Calculated properties

HfZrPt in No. 69 | r²SCAN | unscreened plasma energy of free electrons 2.93 eV | least unscreened plasma energy over polarisations 2.78 eV | lowest plasmon 15.68 eV | plasmonic quality −ε1/ε2 at 633 nm 0.17 | sunlight absorbed by an opaque piece 39 % | daylight through a 10 nm film 24 %
Sc3HfZn2 in No. 123 | r²SCAN | unscreened plasma energy of free electrons 3.38 eV | least unscreened plasma energy over polarisations 2.16 eV | lowest plasmon 14.19 eV | plasmonic quality −ε1/ε2 at 633 nm 0.02 | sunlight absorbed by an opaque piece 45 % | daylight through a 10 nm film 32 %
CaPtGe2 in No. 63 | r²SCAN | unscreened plasma energy of free electrons 3.81 eV | least unscreened plasma energy over polarisations 2.89 eV | sunlight absorbed by an opaque piece 47 % | daylight through a 10 nm film 32 % | mean interband ε2 from 800 to 2500 nm 27
InSn4Bi in No. 12 | r²SCAN | unscreened plasma energy of free electrons 8.65 eV | least unscreened plasma energy over polarisations 7.43 eV | lowest plasmon 13.40 eV | plasmonic quality −ε1/ε2 at 633 nm 0.96 | sunlight absorbed by an opaque piece 17 % | daylight through a 10 nm film 12 %
Ti2SbN in No. 194 | r²SCAN | unscreened plasma energy of free electrons 4.68 eV | least unscreened plasma energy over polarisations 4.42 eV | lowest plasmon 16.41 eV | plasmonic quality −ε1/ε2 at 633 nm 0.21 | sunlight absorbed by an opaque piece 40 % | daylight through a 10 nm film 27 %
YTa2Fe2 in No. 139 | r²SCAN | unscreened plasma energy of free electrons 3.53 eV | least unscreened plasma energy over polarisations 3.02 eV | lowest plasmon 16.02 eV | sunlight absorbed by an opaque piece 44 % | daylight through a 10 nm film 20 % | width of hyperbolic range 0.00 eV
Mg6Pd5Cu in No. 71 | r²SCAN | unscreened plasma energy of free electrons 7.23 eV | least unscreened plasma energy over polarisations 6.56 eV | lowest plasmon 12.22 eV | plasmonic quality −ε1/ε2 at 633 nm 1.7 | sunlight absorbed by an opaque piece 21 % | daylight through a 10 nm film 47 %
PaSc2Fe2 in No. 71 | r²SCAN | unscreened plasma energy of free electrons 3.16 eV | least unscreened plasma energy over polarisations 1.48 eV | lowest plasmon 16.16 eV | sunlight absorbed by an opaque piece 41 % | daylight through a 10 nm film 15 % | width of hyperbolic range 0.00 eV
LaCuPO in P4/nmm | r²SCAN | unscreened plasma energy of free electrons 3.41 eV | least unscreened plasma energy over polarisations 0.64 eV | lowest plasmon 1.45 eV | width of clear window above plasmon 0.44 eV | sunlight absorbed by an opaque piece 63 % | daylight through a 10 nm film 58 %
HfGaAl in No. 65 | r²SCAN | unscreened plasma energy of free electrons 4.28 eV | least unscreened plasma energy over polarisations 3.49 eV | lowest plasmon 16.36 eV | sunlight absorbed by an opaque piece 42 % | daylight through a 10 nm film 18 % | width of hyperbolic range 0.00 eV
Mg2NiPt in Cmmm | r²SCAN | unscreened plasma energy of free electrons 6.26 eV | least unscreened plasma energy over polarisations 5.65 eV | lowest plasmon 15.51 eV | plasmonic quality −ε1/ε2 at 633 nm 0.47 | sunlight absorbed by an opaque piece 32 % | daylight through a 10 nm film 26 %
Ba2Hg3Sn in No. 8 | r²SCAN | unscreened plasma energy of free electrons 2.39 eV | least unscreened plasma energy over polarisations 1.81 eV | lowest plasmon 8.68 eV | plasmonic quality −ε1/ε2 at 633 nm 0.08 | sunlight absorbed by an opaque piece 46 % | daylight through a 10 nm film 26 %
LiRhPdIn in F-43m | r²SCAN | unscreened plasma energy of free electrons 5.40 eV | plasmonic quality −ε1/ε2 at 633 nm 0.31 | sunlight absorbed by an opaque piece 39 % | daylight through a 10 nm film 27 % | mean interband ε2 from 800 to 2500 nm 24
LaNiCu2 in No. 63 | r²SCAN | unscreened plasma energy of free electrons 3.80 eV | least unscreened plasma energy over polarisations 2.83 eV | lowest plasmon 11.80 eV | sunlight absorbed by an opaque piece 42 % | daylight through a 10 nm film 27 % | width of hyperbolic range 0.00 eV
GaTh4Se3 in No. 221 | r²SCAN+rVV10 | unscreened plasma energy of free electrons 4.00 eV | lowest plasmon 13.73 eV | plasmonic quality −ε1/ε2 at 633 nm 0.25 | sunlight absorbed by an opaque piece 43 % | daylight through a 10 nm film 41 % | mean interband ε2 from 800 to 2500 nm 32
NiRu3P4 in Pm | r²SCAN | unscreened plasma energy of free electrons 2.95 eV | least unscreened plasma energy over polarisations 2.37 eV | lowest plasmon 22.36 eV | sunlight absorbed by an opaque piece 51 % | daylight through a 10 nm film 25 % | width of hyperbolic range 0.00 eV
Co3Al in Fm-3m | r²SCAN | unscreened plasma energy of free electrons 6.88 eV | lowest plasmon 17.44 eV | plasmonic quality −ε1/ε2 at 633 nm 1.3 | sunlight absorbed by an opaque piece 32 % | daylight through a 10 nm film 34 % | mean interband ε2 from 800 to 2500 nm 20
Sc2VGaC in P4/mmm | r²SCAN | unscreened plasma energy of free electrons 2.30 eV | least unscreened plasma energy over polarisations 2.16 eV | lowest plasmon 15.29 eV | sunlight absorbed by an opaque piece 51 % | daylight through a 10 nm film 23 % | width of hyperbolic range 0.00 eV
Zr6ZnGa in No. 200 | r²SCAN | unscreened plasma energy of free electrons 3.09 eV | lowest plasmon 16.16 eV | plasmonic quality −ε1/ε2 at 633 nm 0.34 | sunlight absorbed by an opaque piece 32 % | daylight through a 10 nm film 20 % | mean interband ε2 from 800 to 2500 nm 69
Ca4PdSn8 in No. 25 | r²SCAN | unscreened plasma energy of free electrons 4.34 eV | least unscreened plasma energy over polarisations 3.02 eV | lowest plasmon 12.76 eV | plasmonic quality −ε1/ε2 at 633 nm 0.97 | sunlight absorbed by an opaque piece 29 % | daylight through a 10 nm film 35 %
TiCoIrPt in No. 47 | r²SCAN | unscreened plasma energy of free electrons 4.36 eV | least unscreened plasma energy over polarisations 3.35 eV | lowest plasmon 12.48 eV | sunlight absorbed by an opaque piece 39 % | daylight through a 10 nm film 10 % | width of hyperbolic range 0.00 eV
Au2CuAl in Fm-3m | r²SCAN | unscreened plasma energy of free electrons 9.13 eV | plasmonic quality −ε1/ε2 at 633 nm 1.6 | sunlight absorbed by an opaque piece 22 % | daylight through a 10 nm film 39 % | mean interband ε2 from 800 to 2500 nm 9.2
Ag9ZnAl2 in No. 123 | r²SCAN | unscreened plasma energy of free electrons 7.71 eV | least unscreened plasma energy over polarisations 7.32 eV | plasmonic quality −ε1/ε2 at 633 nm 1.5 | sunlight absorbed by an opaque piece 17 % | daylight through a 10 nm film 37 % | width of hyperbolic range 0.00 eV
Ba2RuPtGa6 in R-3m | r²SCAN | unscreened plasma energy of free electrons 2.53 eV | least unscreened plasma energy over polarisations 2.18 eV | lowest plasmon 12.02 eV | sunlight absorbed by an opaque piece 47 % | daylight through a 10 nm film 26 % | width of hyperbolic range 0.00 eV